First-principles data

potassium indium hydride KInH (space group R-3m), neutral Kr_i defect, vs. pure elements, 24 atoms/cell
functional: r2SCAN
E_form: 0.35 eV

scandium cobalt silicide Sc2Co3Si (space group P63/mmc), neutral V_Sc defect, vs. pure elements, 36 atoms/cell
functional: PBEsol
E_form: 3.02 eV

Hf2Pt9Bi intermetallic (space group P4/mmm), neutral Pt_Hf defect, vs. pure elements, 24 atoms/cell
functional: r2SCAN+SOC
remark: doubtful: it includes the strain energy of another functional's geometry
E_form: 4.46 eV

tantalum ruthenium boride TaRu3B (space group Pm-3m), neutral V_Ta defect, vs. pure elements, 35 atoms/cell
functional: r2SCAN
E_form: 4.57 eV

manganese tungstate (space group P-1), neutral Mn_W defect, vs. pure elements, 36 atoms/cell
functional: HSE06
remark: doubtful: it includes the strain energy of another functional's geometry
E_form: 1.77 eV

AlIn5As4Sb2 (space group P1), neutral V_As defect (site 1 of 4), vs. pure elements, 24 atoms/cell
functional: r2SCAN+SOC
remark: doubtful: it includes the strain energy of another functional's geometry
E_form: 2.47 eV

Bi2InO4F (space group C2/m), neutral O interstitial, 24-atom cell, from the pure elements
functional: LDA
remark: doubtful: it includes the strain energy of another functional's geometry
E_form: 1.20 eV

ordered GaTe0.5S0.5, neutral V_Ga defect (next to 1 Ga, 2 S and 1 Te) in a sheet, vs. pure elements, 32 atoms/cell
functional: LDA
remark: doubtful: it includes the strain energy of another functional's geometry
E_form: 1.91 eV

Sc4In2AlN7 (space group C2/m), neutral N vacancy (next to 2 Al, 2 In and 2 Sc), 42-atom cell, from the pure elements
functional: LDA
remark: doubtful: it includes the strain energy of another functional's geometry
E_form: 3.15 eV

Ga6P3As2Sb (space group Pmm2), neutral Sb_i defect, vs. pure elements, 24 atoms/cell
functional: PBEsol
E_form: 3.14 eV

ordered Ba0.75Ca0.25F2 (space group I4/mmm), neutral V_F defect, vs. pure elements, 24 atoms/cell
functional: PBEsol+D3
remark: doubtful
E_form: 7.05 eV

Ga6InAsSb6 (space group P1), neutral As_i defect, vs. pure elements, 42 atoms/cell
functional: PET-OMat-S (machine-learned potential)
E_form: 1.64 eV

Zn5Cd2S5Se2 (space group R3m), neutral O_i defect, vs. pure elements, 42 atoms/cell
functional: LDA
remark: doubtful: it includes the strain energy of another functional's geometry
E_form: -0.26 eV

TaMoRh3Co3 intermetallic (space group P-6m2), neutral V_Co defect, vs. pure elements, 24 atoms/cell
functional: r2SCAN+rVV10
E_form: 1.86 eV

Sn2La6Te3S (space group P-1), neutral H_i defect, vs. pure elements, 36 atoms/cell
functional: BEEF-vdW
remark: doubtful: it includes the strain energy of another functional's geometry
E_form: -0.19 eV

SrAl intermetallic (space group Cmcm), neutral V_Al defect (10-fold site), in the aluminum-rich limit, using a cell of 32 atoms
functional: rMS-RPBEl
remark: doubtful: it includes the strain energy of another functional's geometry
E_form: 1.02 eV